DFT results

According to r2SCAN+rVV10 fit to orders, mean field, Rb$_2$CrBr$_2$Cl$_2$ in Cmce, No. 64 has a MFA Curie temperature from a fit to different magnetic orderings of 474 K.
At the r2SCAN fit to orders level, CoCr$_5$S$_8$ in I-4m2, No. 119 (transition: Curie) shows a MFA Curie temperature from a fit to different magnetic orderings of 483 K, a magnon bandwidth W from a fit to the energies of magnetic configurations of 123 meV and a spin-wave stiffness D from energy mapping of 259 meV Å².
At the r2SCAN+U fit to orders, mean field level, Nd$_3$FeO$_6$ in Cmc2$_1$, No. 36 shows a MFA Curie temperature from a fit to different magnetic orderings of 18 K.
At the r2SCAN+U fit to orders level, iron(III) oxide (Fe$_2$O$_3$) in C2/c, No. 15 (transition: Curie) shows a MFA Curie temperature from a fit to different magnetic orderings of 1136 K, a Curie-Weiss temperature from energy mapping of -1171 K, a magnon bandwidth W from a fit to the energies of magnetic configurations of 167 meV and a spin-wave stiffness D from energy mapping of 870 meV Å². In experiments on Fe2O3 (α, R-3c), the Curie-Weiss temperature is -2940 K (from susceptibility well above the Néel temperature).
At the r2SCAN+U fit to orders, mean field level, nickel trifluoride (NiF$_3$) in R-3, No. 148 (transition: Curie) shows a MFA Curie temperature from a fit to different magnetic orderings of 98 K.
At the r2SCAN fit to orders, mean field level, LiEuF3 in P63/m (transition: Curie) shows a MFA Curie temperature from a fit to different magnetic orderings of 22 K.
According to r2SCAN+U fit to orders, mean field, FeCrO$_3$ in R-3, No. 148 (transition: Curie) has a MFA Curie temperature from a fit to different magnetic orderings of 563 K.
At the r2SCAN+U fit to orders, mean field level, CrWO$_4$ in Cmmm, No. 65 shows a MFA Curie temperature from a fit to different magnetic orderings of 205 K.